DFT (PBEsol) predicts that ScY2MgO (space group P4/mmm, No. 123) (remark: without LO-TO splitting) has a highest phonon wavenumber at q = 0 (without LO–TO splitting) of 412 cm-1. r2SCAN+D3(BJ) predicts that Sn4SSe7 (space group P3m1, No. 156) (lattice fixed to that of Pt4SSe7) (remark: without LO-TO splitting) has a highest phonon wavenumber at q = 0 (without LO–TO splitting) of 336 cm-1. DFT-LDA predicts that NaYSSe (space group R3m) (remark: without LO-TO splitting) has a highest phonon wavenumber at q = 0 (without LO–TO splitting) of 266 cm-1. PET-MAD-S 1.6 (machine-learned potential) predicts that CdGaPSe (space group R3m) (remark: without LO-TO splitting) has a highest phonon wavenumber at q = 0 (without LO–TO splitting) of 321 cm-1. HSE06 hybrid DFT predicts that Sc2N (space group P-3m1, No. 164) (remark: without LO-TO splitting) has a highest phonon wavenumber at q = 0 (without LO–TO splitting) of 454 cm-1. PET-OMAD-S (machine-learned potential) predicts that fluorite-type mercury(II) fluoride (remark: without LO-TO splitting) has a highest phonon wavenumber at q = 0 (without LO–TO splitting) of 230 cm-1. DFT (PBEsol) gives RhAuMnHf (space group F-43m, No. 216) (remark: without LO-TO splitting) a highest phonon wavenumber at q = 0 (without LO–TO splitting) of 179 cm-1. PET-OMat-S (machine-learned potential) predicts that AsTe (space group I4/mmm, No. 139) (remark: without LO-TO splitting) has a highest phonon wavenumber at q = 0 (without LO–TO splitting) of 202 cm-1. SevenNet-0 (machine-learned potential) gives Mo2Ti3Si2C7 (space group R3m, No. 160) (remark: without LO-TO splitting) a highest phonon wavenumber at q = 0 (without LO–TO splitting) of 776 cm-1. DFT (PBEsol) gives Si3CSn2 (space group Imm2, No. 44) (biaxial ε∥ = -0.75%, (100) plane) (remark: without LO-TO splitting) a highest phonon wavenumber at q = 0 (without LO–TO splitting) of 518 cm-1. HSE06 hybrid DFT gives Cu3HfS4 (space group P-43m, No. 215) (remark: without LO-TO splitting) a highest phonon wavenumber at q = 0 (without LO–TO splitting) of 390 cm-1. PET-MAD-S 1.6 (machine-learned potential) gives AuRhZr2 (space group P4/mmm, No. 123) (remark: doubtful: it relaxed to a cell whose proportions differ from the given one's by over 8%; without LO-TO splitting) a highest phonon wavenumber at q = 0 (without LO–TO splitting) of 203 cm-1.